Computed values

Crystal & Space group & System & Theory & Remark & Result & measured \\
\hline
Sc$_{2}$InGaO$_{6}$ & P-3m1 & neutral Cu interstitial (Cu$_{\mathrm{i}}$), 30-atom cell, from the pure elements & DFT-PBEsol & - & formation enthalpy 1.7 eV & - \\
chalcopyrite CGSe(110) surface & - & 7.9 Å film & HSE06+D3(BJ) & - & calculated minimum direct energy gap 2.185 eV & bulk CuGaSe2 (chalcopyrite, I-42d): band gap 1.7 eV (298 K) \\
Zn$_{3}$STe$_{2}$ & I-4m2 & - & DFT-PBE & - & bulk modulus 51 GPa & - \\
ilmenite-type LiNbO3 & R-3 & (10-11) surface, 4.3 Å film & DFT-PBE & - & mean nearest-neighbour distance 1.865 angstrom; slab thickness between the outermost nuclei 3.578 angstrom; shortest interatomic distance d$_{min}$ 1.778 angstrom & - \\
cesium hexafluorobromate(V) & R-3 & (11-20)-oriented surface, 11.9 Å film & PET-MAD-S 1.6 (machine-learned potential) & - & surface formation energy 0.1 J/m2 & - \\
Li$_{5}$Bi & R32 & - & SCAN & - & electronic DOS in a window of about ±0.4 eV centered on the Fermi energy 0.377 states/eV per atom & - \\
InGaSSe & R3m & - & SevenNet-0+D3(BJ) (machine-learned potential) & without LO-TO splitting & highest-frequency Γ mode without LO–TO splitting 291 cm-1 & - \\
SnPtS$_{4}$ & P-3m1 & - & hybrid DFT (HSE06) & - & calculated max. energy gap near E$_{F}$ 1.200 eV; calculated energy gap between occupied and unoccupied states 1.200 eV & - \\